Simulation summary

Q: What does r2SCAN+rVV10//rev-vdW-DF2 give for the reaction MoH2Cp2* + O* → MoH2(cyclo[CCHCHCHCH])(Cp)* + OH* on Mo(110) precovered with 11.4 O per nm² (1.75 nm² of surface per periodic cell) (remark: the same calculation in rev-vdW-DF2 missed its lab check on clean surfaces' barriers; an adsorbate's ring lies on the surface, and has nearly left its metal; the layer rearranges into a lower form than its reference; the layer has a lower arrangement that the search missed; the barrier may be far too high, as the path may not begin at the reactant's lowest pose; the layer rearranges into a higher form than its reference, and a lower one may exist)?
A: The Ea relative to separately adsorbed reactants is 1.81 eV.

Q: What does HSE06 give for an O atom (bonded to 2 In at 2.06 to 2.32 Å and 1 Hf at 2.21 Å; 2.3 Å from the defect's centre; 1.2 Å into the amorphous In2O3 from the interface) at an O vacancy with 2 N in place of 2 O beside it (charge +2; 0.6 Å into the amorphous In2O3 from the interface) in a stack of amorphous HfO₂/amorphous In₂O₃ heterostructure (remark: one small model of the interface; includes a wider rearrangement of the stack)?
A: The ground-state O partial charge from intrinsic atomic orbitals is -0.81 e.

Task: estimate the r2SCAN+rVV10 result for the reaction O-H* + InMe2Cl → O-InMeCl* + CH4 (first ligand exchange) on hydroxylated bixbyite In₂O₃(111), OH_br density = 3.4 nm⁻² (br = bridging) (cell cross-section 1.78 nm² parallel to the surface) (remark: this method missed its lab check on barriers; a higher saddle may lie on the way).
Answer: barrier height referenced to the adsorbed state 1.42 eV, ETS relative to separated reactants -0.77 eV and barrier for the back reaction of the adsorbed products 1.54 eV

Q: What does r2SCAN ΔSCF on r2SCAN+rVV10 geometries give for a C atom (in C2H5; bonded to 2 H and C, and to Ge of the surface; one of 2 alike) of the adsorbed product of the step ZnEt* → Zn* + Et* (earlier: ZnEt2 dissociates at its bond to Et) on clean Ge(100)-p(2×2) with buckled dimers (adsorbed at a surface density of 0.78 × 10¹⁴ per cm²) (remark: its lab check passed, but had no case like this; the product may have lower forms)?
A: The C 1s core ionization energy (relative to the vacuum level of the surface with no adsorbate, calibrated using one experimental peak) is 288.71 eV.

Task: estimate the PBEsol result for Ruᵢ in cubic yttrium oxide in Ia3̄ (in the lowest-energy configuration along its migration path) (remark: not checked against measurements).
Answer: relaxation volume at charge +1, Fermi level at the top of the valence band 7.7 Å3 and Ω_rel for q = +1 with EF at the conduction-band minimum 11.7 Å3

Task: estimate the rev-vdW-DF2 result for dissociation of adsorbed SiH₄ into SiH₃* and H* on the Ru/Si-terminated (110) surface of CsCl-type RuSi at an extra Si precoverage of 14.4 nm⁻² (0.97 nm² of surface per periodic cell) (remark: this method missed its lab check on clean surfaces' barriers; the surface itself rearranges).
Answer: energy barrier for the surface reaction from the adsorbed initial state 0.87 eV, reverse activation energy relative to the separately adsorbed products 1.34 eV and apparent activation barrier, referenced to the gas-phase reactant 0.65 eV

Task: estimate the r2SCAN+rVV10 result for the reaction O-Zr(C5H5)(NMe2)2* + H2O → O-Zr(C5H5)(NMe2)(OH)* + HNMe2 (co-reactant's ligand exchange; following O-H* + ZrCp(NMe2)3 → O-Zr(C5H5)(NMe2)2* + HNMe2; the grafted Zr is bonded to one O of the surface; one surface proton has also moved) on amorphous Ta₂O₅ surface bearing 4.7 OH groups per nm² (cell cross-section 1.27 nm² parallel to the surface) (remark: this method missed its lab check on barriers; a barrierless path may exist; a lower path may exist; one patch of a glass that a learned potential made; other bonds change too; the starting surface has a lower form).
Answer: barrier for the back reaction of the adsorbed products 1.71 eV and overall kinetic barrier for reaction and desorption (largest cumulative climb between any state and a later one) 0.70 eV

Q: What does HISS give for an As dangling bond (backed by one As, one Ga and one In) near the interface of Al2O3 on As-terminated In0.5Ga0.5As(001) (1.3 Å into the In0.5Ga0.5As from interface 1, the upper As-terminated (001) face of In0.5Ga0.5As against Al2O3, total charge 0, reaction: As-H + HCl → As-Cl + H2) (remark: one path at one site in one model; a lower spin state wasn't relaxed; not checked against measurements)?
A: The reaction energy from isolated reactants to isolated products is 0.18 eV.

Task: estimate the harmonic transition-state theory on rev-vdW-DF2 result for Ir(CH₂CHCHCH₂)* + O* → Ir(CH₂CHCHCH)* + OH* on Ir(100) (remark: this method missed its lab check on barriers).
Answer: log10 of the site-normalized forward rate constant in s⁻¹ at unit coverages, 200 °C 3.4, log10 of the site-normalized forward rate constant in s⁻¹ at unit coverages, 300 °C 5.0, log10 of the site-normalized forward rate constant in s⁻¹ at unit coverages, 400 °C 6.2 and log10(k_rev/s⁻¹) at 300 °C, per site at unit coverages 3.7

Task: estimate the HSE06 on r2SCAN geometries result for a Zn atom (bonded to 5 O; 3.32 Å from the defect) at an O vacancy holding one H (charge -1; as H on metal; the missing O was bonded to 1 In and 3 Zn; nearest metals In at 1.7 Å, Zn at 1.9 Å, Zn at 2.0 Å, Zn at 2.2 Å and Zn at 3.1 Å) in a-InZnO (In:Zn = 1:3) (remark: such values missed their lab check; a learned potential made the glass; it may ionize in a larger cell; metals trap two of the electrons, and in HSE06 such forms are almost never as stable as charge +1).
Answer: C_Q (e²qQ/h) of ⁶⁷Zn -12.4 MHz

Task: estimate the DD-PBE0 on HSE06 geometries result for the (S_Si + Niᵢ) complex in silicon (charge +1, spin 1/2, about C1 symmetry, nucleus: Si with 4 Si at 2.34 to 2.35 Å, 5.23 Å from the atom with the most spin) (remark: the isotropic part lacks core polarization).
Answer: ²⁹Si a_iso -15.7 MHz and axial spin-dipolar term b of the ²⁹Si A-tensor (A∥ = a_iso + 2b) -1.23 MHz

Task: estimate the ωB97M-V/SMD//B3LYP-D4 result for Ga-N bond breaking by HF(aq) plus H₃O⁺(aq) in GaN modeled as a Ga(OH)₂(H₂O)-NHGa(OH)₂(H₂O) cluster (via initial addition of the incoming ligand to the metal, 1 M etchant as a preformed complex, 3 added explicit waters) (remark: this method missed its lab check; the change with temperature is unreliable; rough, as its top isn't a saddle; the metal has fewer neighbors than in many solids, so may react far more easily than its film; the metal may hold too few waters; ωB97M-V's barriers on metals are below measured ones; forms with a further bridge, which can be much lower, were left out).
Answer: ΔG‡(80 °C, largest rise from reactants or any earlier minimum) 66.9 kJ/mol and log10(k_Eyring/s⁻¹) per bond at 80 °C with 1 mol/L pre-associated etchant 3.0

Task: estimate the G0W0@ωB97X-D3(BJ)//ωB97X-D3(BJ) result for gaseous SbPhCl2 (name: dichloro(phenyl)antimony) (remark: not checked against measurements).
Answer: binding energy of occupied level 14, counted from the highest, with levels of like energy grouped 18.2 eV, binding energy of occupied level 15, counted from the highest, with levels of like energy grouped 19.9 eV, binding energy of occupied level 16, counted from the highest, with levels of like energy grouped 23.8 eV, binding energy of occupied level 17, counted from the highest, with levels of like energy grouped 24.5 eV, binding energy of occupied level 18, counted from the highest, with levels of like energy grouped 25.2 eV and binding energy of occupied level 19, counted from the highest, with levels of like energy grouped 26.7 eV

Q: What does dielectric-dependent range-separated hybrid r2SCAN give for Pt_S in free-standing monolayer 1T-HfS₂ (remark: the same atoms are lower as another defect; no stable state was found at the charge between them; an unsure charge correction; such values missed their lab check)?
A: The transition level (2+/0) above Ev is 0.50 eV, the transition level (2+/0) below Ec is 2.56 eV and the vacuum-aligned ε(+2/0) is -7.00 eV.

Task: estimate the HSE06 result for the (Hf_La + Hᵢ) complex in A-lanthanum oxide (charge -1, spin 1/2, about Cs symmetry, nucleus: La with 7 O at 2.33 to 2.76 Å, 4.07 Å from the atom with the most spin, mean of 2 alike) (remark: a lower, rearranged state exists; the cell is far too small for this state).
Answer: Voronoi atomic spin population ρ 0.004 electrons, d-projected spin magnetization within the atom's PAW sphere 0.002 electrons and f-orbital spin population in the atom's PAW sphere 0.001 electrons

Q: What does PBEsol on HSE06 geometries give for interstitial Ru in α-Al2O3 in R-3c (charge 0, spin 1, about S6 symmetry, nucleus: Ru with 2 Al at 2.20 Å and 6 O at 2.22 Å, part of the defect and with the most spin) (remark: the ground state is unsure)?
A: The Voronoi atomic spin population ρ is 1.516 electrons.

Task: estimate the RPBE on r2SCAN+rVV10 geometries result for one Ta atom on free-standing monolayer 1H-MoS2 with one S vacancy in the upper face, at 6% biaxial tension (remark: the same calculation in r2SCAN+rVV10 missed its lab check).
Answer: binding energy at the most stable site, relative to the free atom (positive = bound) 6.50 eV, penetration transition-state energy vs. free atom -5.15 eV, energy of the most strongly bound site measured from the adatom state on the pristine sheet -1.31 eV and energy at the through-sheet saddle point with respect to an adatom on the defect-free sheet 0.04 eV

Task: estimate the HSE06 ΔSCF on r2SCAN+rVV10 geometries result for a C atom (bonded to 2 H, C and P) of intact adsorbed BuPO3H2 on hydroxylated anatase TiO₂(001) slab with 4.7 terminally bound OH per nm² of surface (adsorbed at a surface density of 0.78 × 10¹⁴ per cm²) (remark: its lab check passed, but had no case like this; the real surface's full reconstruction is left out).
Answer: C 1s core ionization energy (relative to the vacuum level of the surface with no adsorbate, calibrated using one experimental peak) 290.79 eV

Task: estimate the r2SCAN result for Hf₀.₅Zr₀.₅O₂ (polar orthorhombic Pca2₁) doped with Er on 6.25% of the cation sublattice and charge-balanced by vacancies on 1.56% of O sites (ε = -2% (biaxial), (001) film, Hf₁₅Zr₁₅Er₂O₆₃ SQS supercell, uniform P reversal, spacer and polar layers trading places) (remark: not checked against measurements).
Answer: polarization reversal barrier 53.0 meV per formula unit, end-point energy difference of the switching path (final minus initial) at fixed dopant arrangement 21.6 meV per formula unit and half the switched polarization along c 53.2 μC cm⁻²

Task: estimate the r2SCAN ΔSCF on r2SCAN+rVV10 geometries result for a C atom (bonded to 3 H and N; one of 8 alike) of intact adsorbed Sn(NMe2)4 on bare NiSi(010), in the setting Pnma, whose b is the shortest axis (coverage 0.44 per nm²) (remark: not checked against measurements; the thin slab distorts; the surface is metastable, as it has a lower form; at best metastable, as a reacted form is lower).
Answer: initial-state ΔBE of C 1s (reference: C bonded to 3 H and N in Sn(NMe2)4 vapor, work function of the adsorbate-free surface added) 0.40 eV

Task: estimate the HSE06 on r2SCAN geometries result for an In atom (bonded to 6 O at 2.10 to 2.47 Å) in amorphous In-Ga-Zn-O (In:Ga:Zn = 2:3:1) (melt-quench model no. 8, without defects) (remark: such values missed their lab check, which had only other elements; a learned potential made the glass).
Answer: ¹¹⁵In C_Q 237 MHz

Q: What does r2SCAN on HSE06 geometries give for the (Sc_Al + Zr_Al) complex in aluminum nitride (charge -1, spin 1, about Cs symmetry, nucleus: N with 3 Al at 1.87 to 1.89 Å, 1 Sc at 2.13 Å and 1 Zr at 2.71 Å, 2.71 Å from the atom with the most spin) (remark: in a test radical the isotropic part was over 25% off the all-electron value)?
A: The a_iso(¹⁴N) is 0.82 MHz and the nitrogen-14 anisotropic hyperfine parameter (A∥ − a)/2 is 0.63 MHz.

Q: What does HISS give for interstitial O near the interface of amorphous HfO2 on amorphous Al2O3 (1.8 Å into the amorphous HfO2 from interface 1, bonded to 2 Al + 1 O at charge +2, bonded to 4 Al at charge -2) (remark: one site in one model; shallow levels aren't counted; the defect moves or rebonds away from this site; its depth differs with its charge)?
A: The thermodynamically stable charge state with EF at the valence band maximum of amorphous HfO₂ is 2 e and the charge state of lowest formation energy at the conduction band minimum of amorphous HfO₂ is -2 e.

Q: What does ωB97M-V/SMD//B3LYP-D4 with 12 explicit outer waters give for the equilibrium between [Cd(H₂O)₇]²⁺ + C₁₀H₁₂N₂O₈⁴⁻ and [Cd(C₁₀H₁₂N₂O₈)(H₂O)]²⁻ + 6 H₂O in water (ligand, in any protonation state: ethylenediaminetetraacetate) (remark: this method missed its lab check; the method's mean absolute error on like measurements is 2.5 log units)?
A: The base-10 logarithm of the binding constant K at 25 °C is 28.3 and the ΔG° of reaction at 25 °C is -161.3 kJ/mol.